DFT results

Compound	System	Method	Remark	Result
Si(100) 2×1 with both atoms of every dimer bearing one Cl	etch step (*Si)2SiCl2 + Br(g) → (*Si)SiBrCl2 + *Si• (Br• breaking the Si-Si back bond; once the site has reacted with 1 Cl2), surface area of 1.18 nm² per cell	transition-state theory on HSE06-D3(BJ)//r²SCAN+rVV10	this method missed its lab check on barriers; includes the strain of a crowded layer; semilocal DFT tends to lower or remove radicals' barriers; the path was followed in a higher electronic state; without the halogen atom's spin-orbit coupling	log10 of the rate per vacant site in s⁻¹ for barrier crossing from the gas phase, 1 Torr and 25 °C 4.6; log10 of the rate per vacant site in s⁻¹ for barrier crossing from the gas phase, 1 Torr and 250 °C 4.2; log10 of the rate per vacant site in s⁻¹ for barrier crossing from the gas phase, 1 Torr and 600 °C 4.1
amorphous SiO2 with a free OH density of 1.4 nm⁻²	etch step (*O)2SiF2 + H2O(g) → (*O)SiF2(OH) + *OH (H2O breaking the Si-O back bond; once the site has reacted with 1 HF), Si site with initial bond lengths Si-F 1.58, 1.58 Å and Si-O 1.59, 1.61 Å, breaking the 1.61 Å bond, 1.45 nm² cell	transition-state theory on rev-vdW-DF2//r²SCAN+rVV10	r2SCAN+rVV10 missed its lab check on barriers; one patch of a glass that a learned potential made; one site of one small amorphous model; the surface is metastable, as it has a lower form	base-10 logarithm of the reaction rate in s⁻¹ per unoccupied site, starting from the gaseous reactant at 1 Torr and 25 °C -9.1; base-10 logarithm of the reaction rate in s⁻¹ per unoccupied site, starting from the gaseous reactant at 1 Torr and 250 °C -4.5; base-10 logarithm of the reaction rate in s⁻¹ per unoccupied site, starting from the gaseous reactant at 1 Torr and 600 °C -1.9; log base 10 of the per-second reaction rate constant of the adsorbed species at 25 °C -4.9; log base 10 of the per-second reaction rate constant of the adsorbed species at 250 °C 2.3; log base 10 of the per-second reaction rate constant of the adsorbed species at 600 °C 6.1
otherwise hydrogen-terminated Ge(001) 2x1 surface	reaction Si2Cl6(g) → SiCl3* + SiCl3* (dissociative adsorption) at the two atoms of one dimer (bare Ge and bare Ge), A = 2.56 nm² per surface cell	transition-state theory on HSE06-D3(BJ)//r²SCAN+rVV10 with a ωB97M-V cluster correction	r2SCAN+rVV10 missed its lab check on barriers; a higher saddle may lie on the way; a lower path may exist; other bonds change too	log₁₀ of the rate of crossing the barrier from the gas, per free site, in s⁻¹, at p = 1 Torr and T = 300 °C -3.0; log₁₀ of the rate of crossing the barrier from the gas, per free site, in s⁻¹, at p = 1 Torr and T = 400 °C -2.5; log₁₀ of the rate of crossing the barrier from the gas, per free site, in s⁻¹, at p = 1 Torr and T = 500 °C -2.1
diamond(111) fully capped with H (one H per top C, 1.0 ML)	etch step (*C)3CH + HCl(g) → (*C)3CCl + H2(g) (HCl replacing H), simulation cell of 0.88 nm²	transition-state theory on RPBE//r²SCAN+rVV10	r2SCAN+rVV10 missed its lab check on barriers; the saddle may be that of another motion	base-10 logarithm of the reaction rate in s⁻¹ per unoccupied site, starting from the gaseous reactant at 1 Torr and 25 °C -40.3; base-10 logarithm of the reaction rate in s⁻¹ per unoccupied site, starting from the gaseous reactant at 1 Torr and 250 °C -20.9; base-10 logarithm of the reaction rate in s⁻¹ per unoccupied site, starting from the gaseous reactant at 1 Torr and 600 °C -10.3
a-Si3N4 with 4.3 NH2/nm² and 4.3 NH/nm²	etch step (*N)3Si(OH) + H2O(g) → (*N)2Si(OH)2 + *NH (H2O breaking the Si-N back bond, with a neighbouring group of the surface as the proton's relay), Si center, neighbors before reaction O (1.65 Å), N (1.73 Å), N (1.78 Å) and N (1.79 Å), scission of the 1.73 Å bond, 1.16 nm² cell	transition-state theory on RPBE//r²SCAN+rVV10	r2SCAN+rVV10 missed its lab check on barriers; a lower path may exist; its edge-sharing tetrahedra may be unusually reactive; one patch of a glass that a learned potential made; one site of one small amorphous model; the surface is metastable, as it has a lower form	base-10 logarithm of the reaction rate in s⁻¹ per unoccupied site, starting from the gaseous reactant at 1 Torr and 250 °C -16.7; base-10 logarithm of the reaction rate in s⁻¹ per unoccupied site, starting from the gaseous reactant at 1 Torr and 600 °C -9.8; log base 10 of the per-second reaction rate constant of the adsorbed species at 25 °C -22.4; log base 10 of the per-second reaction rate constant of the adsorbed species at 250 °C -7.7
unpassivated GaAs(110) surface	reaction MeOH → OMe* + H* (dissociative adsorption), A = 1.35 nm² per surface cell	transition-state theory on rev-vdW-DF2//r²SCAN+rVV10	r2SCAN+rVV10 missed its lab check on barriers	log₁₀ of the rate of crossing the barrier from the gas, per free site, in s⁻¹, at p = 1 Torr and T = 100 °C -4.6; log₁₀ of the rate of crossing the barrier from the gas, per free site, in s⁻¹, at p = 1 Torr and T = 200 °C -3.3; log₁₀ of the rate of crossing the barrier from the gas, per free site, in s⁻¹, at p = 1 Torr and T = 300 °C -2.4; log₁₀ of the rate of crossing the barrier from the gas, per free site, in s⁻¹, at p = 1 Torr and T = 400 °C -1.8; log10[k(100 °C)/s⁻¹], starting from the adsorbed state -3.7; log10[k(200 °C)/s⁻¹], starting from the adsorbed state -0.2
amorphous AlF3	ligand transfer F* + B(CH3)3 → CH3* + BF(CH3)2, which hands CH3 to a top Al atom (originally bonded to 5 F), 1.39 nm² cell	transition-state theory on RPBE//r²SCAN+rVV10	r2SCAN+rVV10 missed its lab check on barriers; a higher saddle may lie on the way; one site of one small amorphous model	log10 of the rate per vacant site in s⁻¹ for barrier crossing from the gas phase, 1 Torr and 150 °C -13.6; log10 of the rate per vacant site in s⁻¹ for barrier crossing from the gas phase, 1 Torr and 250 °C -11.0; log10 of the rate per vacant site in s⁻¹ for barrier crossing from the gas phase, 1 Torr and 350 °C -9.2